{"compound": "X1-La2SiO5 (010)/half-Heusler DyNiSb (100)", "method": "r2SCAN+rVV10 with HSE06 band edges", "remark": "4f levels left out", "VBM of La2SiO5 relative to DyNiSb [eV]": -3.98, "CBM of La2SiO5 relative to DyNiSb [eV]": 1.83}
{"compound": "rhombohedral LiPb (10-11)/orthorhombic Y3TaO7 (010) interface", "method": "r2SCAN+rVV10", "shortest nearest-neighbour distance across the interface [Å]": 1.83, "interface dipole [eV]": 0.317}
{"compound": "In0.1875Al0.75Ga0.0625As0.9375P0.0625/AlAs on GaAs(110)", "method": "HSE06 + SOC", "CBM of AlAs relative to In0.1875Al0.75Ga0.0625As0.9375P0.0625 [eV]": -0.0388, "VBM of In0.1875Al0.75Ga0.0625As0.9375P0.0625 relative to AlAs [eV]": 0.220, "calculated energy gap of In0.1875Al0.75Ga0.0625As0.9375P0.0625 [eV]": 1.79, "calculated energy gap of AlAs [eV]": 1.97}
{"compound": "hexagonal BeO (10-10)/cubic Ge (111) interface, lattice match 2", "method": "r2SCAN+rVV10", "work of separation [J/m^2]": 0.542, "shortest nearest-neighbour distance across the interface [Å]": 2.18, "interface dipole [eV]": -0.859}
{"compound": "HfSiO4 (101) with an In (101) overlayer", "method": "r2SCAN+rVV10", "remark": "this method failed a lab check: a work of adhesion's change between two substrates", "work of separation [J/m^2]": 0.910, "work of adhesion (limited to the metal's work of cohesion) [J/m^2]": 0.907}
{"compound": "monoclinic HfO2 (11-1)/chalcopyrite AgInTe2 (001)", "method": "r2SCAN+rVV10 with HSE06 band edges", "VBM of HfO2 relative to AgInTe2 [eV]": -3.39, "CBM of HfO2 relative to AgInTe2 [eV]": 1.48}
{"compound": "Au (100) contact to ML BiOBr", "method": "r2SCAN+rVV10", "unrelaxed work of separation W_sep [J/m^2]": 0.415, "out-of-plane spacing between the 2D layer and the electrode [Å]": 2.98, "work function Φ of the contact [eV]": 5.14, "ΔE_vac on adding the sheet [eV]": -0.521}
{"compound": "fcc Al (100)/orthorhombic CaZrO3 (010) interface", "method": "r2SCAN+rVV10", "remark": "this method failed a lab check: work of separation", "work of separation [J/m^2]": 1.38}
{"compound": "CaFI on arsenene", "method": "r2SCAN+rVV10", "interlayer binding energy [meV/Å²]": 9.94, "d_interlayer [Å]": 3.81, "interface dipole [eV]": -0.119}
{"compound": "Sn2HgMgP4", "space_group": "I-4", "method": "r2SCAN, without spin-orbit coupling, at 300 K", "electron DOS mass [m₀]": 0.09, "density of states effective mass of holes m_dh [m₀]": 1.26}
{"compound": "W3Tc deposited on amorphous ZrO2", "method": "r2SCAN with HSE06 band edges", "remark": "a learned potential made the glass; doubtful", "barrier height Φ_Bp [eV]": 3.85}
{"compound": "β-gallia-structured Ga2O3 (010) with a Rh (001) overlayer", "method": "r2SCAN+rVV10", "remark": "this method failed a lab check: a work of adhesion's change between two substrates", "work of separation [J/m^2]": 2.51, "work of adhesion (limited to the metal's work of cohesion) [J/m^2]": 2.51, "Young contact angle θ_Y [deg]": 101}
{"compound": "F-43m CdS(110) on Pbcn Rh2S3(100)", "method": "r2SCAN+rVV10", "work of separation [J/m^2]": 0.859, "shortest nearest-neighbour distance across the interface [Å]": 2.47, "interface dipole [eV]": 0.213}
{"compound": "Eu3InO", "space_group": "Pm-3m", "method": "DFT (r2SCAN)", "−ΔE for reaction with Mg(s) [eV per Mg atom]": 0.07, "first-stage gravimetric Mg uptake capacity [%]": 24.9}
{"compound": "tetragonal WSi2 (001)/c-BN (100) interface", "method": "r2SCAN+rVV10", "shortest nearest-neighbour distance across the interface [Å]": 1.83, "interface dipole [eV]": 0.108}
{"compound": "matlockite-type PbBrF (001)/tetragonal BaTiO3 (100) interface", "method": "r2SCAN+rVV10", "work of separation [J/m^2]": 0.499, "shortest nearest-neighbour distance across the interface [Å]": 2.87, "interface dipole [eV]": -0.874}